compound; symmetry; case; theory; strain along the (0001) plane normal [%]
trigonal Cd2HgSeTe2; P3m1, #156; +0.75% biaxial strain parallel to (0001); r2SCAN; -0.652